Simulation summary

| crystal | space group | system | theory | remark | result |
|---|---|---|---|---|---|
| gaseous SeHF⁻ | - | doublet, anion of: fluorohydridoselenium | ωB97X-D3(BJ) | - | ZPE correction 0.198 eV |
| O-site vacancy in 1:3 In:Zn amorphous oxide (cation atomic ratio) | - | sample average | r2SCAN + transition-state theory | a learned potential made the glass; not checked against measurements | log10(D [cm²/s]) (q = +2, T = 100 °C) -17.8; log10(D [cm²/s]) (q = +2, T = 200 °C) -14.3; log10(D [cm²/s]) (q = +2, T = 300 °C) -12.0; log10(D [cm²/s]) (q = +2, T = 400 °C) -10.5 |
| an isolated pair of neutral Na and Ti atoms | - | lowest electronic state found, spin-unrestricted | scalar-relativistic r2SCAN | - | number of spin-up minus spin-down electrons with the atoms 1.5 Å apart 3; number of spin-up minus spin-down electrons with the atoms 1.6 Å apart 3; number of spin-up minus spin-down electrons with the atoms 1.8 Å apart 3; number of spin-up minus spin-down electrons with the atoms 2 Å apart 3; number of spin-up minus spin-down electrons with the atoms 2.2 Å apart 3; number of spin-up minus spin-down electrons with the atoms 2.4 Å apart 3 |
| hydrogen-passivated Si0.5Ge0.5(100)-2×1 surface with a single H bonded to every dimer atom | - | etch step (*Ge)(*GeH)(*Si)Si(OH) + H2O(g) + H2O(g) → (*Ge)(*GeH)Si(OH)2 + *SiH + H2O(g) (H2O breaking the Si-Si back bond, with a second H2O as the proton's relay), Si site with initial bond lengths Si–O 1.66 Å, Si–Si 2.36 Å, Si–Ge 2.41 and 2.47 Å, cleavage of the 2.36 Å bond, 1.22 nm² surface cell | r2SCAN+rVV10 | this method missed its lab check on barriers; one random arrangement of the alloy | intrinsic activation barrier (referenced to the adsorbed reactants) 1.54 eV; TS energy relative to isolated reactants 0.54 eV; reverse activation energy relative to the adsorbed products 1.49 eV |
| porous organosilicate glass (SiCOH) with a CH3:Si ratio of 2:3 (Si27C18O45H54 model) | - | reaction Si-O + HF → Si-F + H-O of one molecule with one Si-O bond, one typical bond, r = 1.62 Å, θ(Si–O–Si) = 141°, nearest neighbors of attacked Si: 3 O and 1 C, of leaving O: 2 Si | r2SCAN on r2SCAN+rVV10 geometries | not checked against measurements; the glass is a bond-switching model | E(pre-reaction complex) − E(empty glass) − E(free molecule) -0.36 eV |
| bixbyite In2O3 | Ia-3 | Ca on In's site next to a vacancy of In, in the lowest form on its migration path | DFT-HSE06 | the pair may not be bound; a rival form or path lies close; not checked against measurements | lowest eigenvalue of the elastic dipole tensor in charge state -4, with the Fermi level at the VBM (positive for lattice expansion) 15.8 eV; intermediate principal double-force moment of the defect (elastic dipole, positive = expansive), charge -4, Fermi level at the top of the valence band 17.5 eV; elastic dipole tensor, max. principal value (q = -4, EF at VBM, > 0 for expansion) 24.0 eV |
| initially clean Si(100)-p(2×2) (asymmetric dimers) with 0.8 HCl/nm² added | - | recoil ejection of Cl from the surface, PKA: outermost Cl with 1 Cl–Si bond to the surface, direction: outward normal, cell: 1.18 nm², temperature: 0 K | r2SCAN molecular dynamics | this method missed its lab check on differences between elements' cohesive energies; from the kinematics of one elastic head-on hit from behind, so not a sputtering threshold | He ion energy required to give the threshold recoil in a head-on elastic collision 13.6 eV; Ne ion energy required to give the threshold recoil in a head-on elastic collision 5.36 eV; Ar ion energy required to give the threshold recoil in a head-on elastic collision 4.97 eV; Kr ion energy required to give the threshold recoil in a head-on elastic collision 5.93 eV; Xe ion energy required to give the threshold recoil in a head-on elastic collision 7.40 eV; lowest primary electron energy able to impart the threshold recoil 74.6 keV |
| wurtzite-type GaN with yttrium substituted on 33.3% of the cation sites | - | (0001) layer under equibiaxial strain of 0%, one Ga32Y16N48 special quasi-random cell, domain-wall-free polarity inversion through the h-BN-like layered structure | DFT (LDA) | - | half the switched polarization along c 107.8 μC cm⁻² |
| atomic Br adsorbed on bare TiN(100) | - | coverage 0.86 per nm² | r2SCAN+rVV10 | - | E_def(surface) 0.39 eV; interaction energy of the deformed adsorbate and surface -4.17 eV; dispersion component of the adsorption energy from the nonlocal correlation functional -0.15 eV; zero-point vibrational energy difference upon adsorption 0.02 eV; largest harmonic wavenumber of the adsorbed species 267 cm-1 |
| the reactant complex of the gas-phase reaction HfCl4 + SiF(OSiH3)3 → HfCl3F + SiCl(OSiH3)3 | - | singlet; second reactant: a molecular model of a fluoride; surface modeled: silica | PW6B95-D3(BJ)//ωB97X-D3(BJ) | not checked against measurements | enthalpy relative to the separated reactants at 298 K -50.9 kJ mol⁻¹ |
| a-InGaZnO4 with 6.9 OH/nm² | - | reaction O-AlMe2* + H2O → O-AlMe(OH)* + CH4 (co-reactant's ligand exchange; following O-H* + AlMe3 → O-AlMe2* + CH4; the grafted Al is bonded to one O and one OH of the surface), surface supercell of 1.16 nm² | r2SCAN+rVV10 | one patch of a glass that a learned potential made; other bonds change too | d(Al–O) at the TS (bond formed) 1.76 Å; d(H–O) at the TS (bond formed) 0.98 Å; d(H–C) at the TS (bond formed) 1.41 Å; R(O-H) in the transition-state geometry, shorter of the two bonds broken 1.25 Å; R(O-H) in the transition-state geometry, longer of the two bonds broken 1.93 Å; d(Al–C) at the TS (bond cleaved) 2.12 Å |
| electron-induced loss of a singly charged hydrogen cation from gas-phase RhH(PF3)3 leaving neutral Rh(PF3)3 and 2 free electrons | - | - | PBE0-D3(BJ)//ωB97X-D3(BJ) | not checked against measurements | thermodynamic threshold (T = 0 K) 16.69 eV |
| electron-induced loss of a singly charged hydrogen cation from gas-phase NH2F leaving neutral NHF and 2 free electrons | - | - | PBE0-D3(BJ)//ωB97X-D3(BJ) | not checked against measurements | thermodynamic threshold (T = 0 K) 17.29 eV |
| SiMe3(OMe) adsorbed on bare Cu(111) | - | coverage 1.14 per nm², intact | r2SCAN+rVV10 | - | net Bader charge of the adsorbate -0.05 e; adsorption-induced work function change -1.15 eV |
| the gas-phase ion-pair formation e⁻ + Ru(EtCp)Et(CO)2 → Ru(EtCp)(CO)2⁻ + C2H5⁺ + e⁻ | - | - | ωB97M-V//ωB97X-D3(BJ) | not checked against measurements | thermodynamic threshold (T = 0 K) 8.50 eV |
| Ga-Zn-O in the amorphous phase (Ga:Zn at. ratio 1:5) | - | Zn atom (bonded to 4 O; 3.61 Å from the defect) at an O vacancy (charge +2; the missing O was bonded to 4 Zn; nearest metals Zn at 1.9 Å, Zn at 2.4 Å, Zn at 2.7 Å, Zn at 2.8 Å and Ga at 3.1 Å) | LAK on r2SCAN geometries | such values missed their lab check; a learned potential made the glass; includes a lasting rearrangement of the glass | ⁶⁷Zn quadrupole coupling C_Q (eQV_zz/h) -19.7 MHz |
| Ni2Si | Pnma | P-for-Ni substitution (P_{Ni}), Ni site, Wyckoff 4c, nearest neighbor Si, dNN = 2.32 Å | DFT-r2SCAN | not checked against measurements | formation energy above that of the most favorable P site, at the Ni-rich extreme where the formation energy of a native defect falls to zero 3.79 eV; formation energy above that of the most favorable P site, at the Si-rich extreme where the formation energy of a native defect falls to zero 0.44 eV; formation energy relative to the most stable P site, at the midpoint of the chemical potential range 2.11 eV |
| EI fragmentation pathway MnF + e⁻ → Mn⁺ + F + 2e⁻ (gas phase) | - | - | B2GP-PLYP-D3(BJ)//ωB97X-D3(BJ) | not checked against measurements | thermodynamic threshold (T = 0 K) 11.86 eV |
| atomic Cl adsorbed on α-cristobalite SiO2(101) with 4.9 Cl per nm² | - | areal density of adsorbates: 0.61 nm⁻² | HSE06-D3//r2SCAN+rVV10 | not checked against measurements | E_ads (negative for stable adsorption) -0.31 eV; adsorption energy referenced to half a gas-phase Cl2 molecule 1.01 eV |
| nitrogen in place of oxygen plus added hydrogen close to where amorphous Al2O3 meets the (001) surface of bixbyite-phase In2O3 | - | site in bixbyite In2O3, depth 7.2 Å, origin at interface 1 | HISS | one site in one model; a metastable level in HSE06; the passivant doesn't stay bonded at the defect; the same calculation in HSE06 missed its lab check | +3/+2 thermodynamic transition level with respect to the VBM of bixbyite In2O3 2.15 eV; +2/+1 thermodynamic transition level with respect to the VBM of bixbyite In2O3 1.56 eV; +1/0 thermodynamic transition level with respect to the VBM of bixbyite In2O3 1.46 eV |
| gas-phase dissociative electron attachment e⁻ + Sn(NEtMe)4 → Sn(NEtMe)3 + NEtMe⁻ | - | - | ωB97M-V//ωB97X-D3(BJ) | not checked against measurements | thermodynamic threshold (T = 0 K) 1.92 eV |
| In-Ga-Zn oxide (amorphous, 1:3:2 metal atomic ratio) | - | Ga atom (bonded to 4 O; 2.64 Å from the defect) at interstitial H (charge -1; as a hydroxyl; nearest metals Ga at 2.5 Å, Zn at 2.5 Å, Ga at 2.6 Å, In at 3.0 Å and Zn at 3.4 Å) | HSE06 on r2SCAN geometries | such values missed their lab check; a learned potential made the glass; metals trap two of the electrons, and in HSE06 such forms are almost never as stable as charge +1; the sign means little, as η is near 1 | gallium-71 quadrupolar coupling C_Q -10.3 MHz |
| reaction Sc(CH3NC(CH3)NCH2)* → Sc* + CH3NC(CH3)NCH2* on Al/Sc-terminated Al3Sc(111) precovered with 12.1 N per nm² | - | A = 1.16 nm² | r2SCAN+rVV10//rev-vdW-DF2 | the same calculation in rev-vdW-DF2 missed its lab check on clean surfaces' barriers; the surface itself rearranges; the layer rearranges into a lower form than its reference; the layer has a lower arrangement that the search missed; counts from the reactant's rearranged layer; the top may be too high, as its layer is in a higher form than the reactant's; may include a further rebuilding of the surface; only an estimate, as no saddle converged | activation energy from the adsorbed reactant 1.79 eV |
| gas-phase reaction TaO(NMe2)3 → Ta(O)H(NMe2)2 + MeN=CH2 | - | - | CCSD(T)//PBE0-D3(BJ) | not checked against measurements | ΔH(298 K) of reaction 184.1 kJ mol⁻¹ |